Computed values

Within rev-vdW-DF2, a bilayer of MoSiGeN4 (N-Si-N-Mo-N-Ge-N from the bottom) on MoSi2N4 midway between AbBcBbA BcCaCcB and AbBcBbA CaAbAaC stacking (sites lettered from the bottom, anions in capitals, strained to a common lattice) (remark: not checked against measurements) is found to have an energy relative to AbBcBbA BcCaCcB stacking of 12.20 meV per unit cell, an interlayer spacing between the facing atomic planes of 3.077 Å and an electrostatic potential step (vacuum above minus below) of -572.8 mV.